Q: What does rev-vdW-DF2 give for Ru in place of one Al atom 5.4 Å below the Al-terminated Al3Ti(110) surface (remark: this method missed its lab check on pure metals)?
A: The substitution energy E_sub (Ru on the Al site, elemental solid reference states) is 0.35 eV.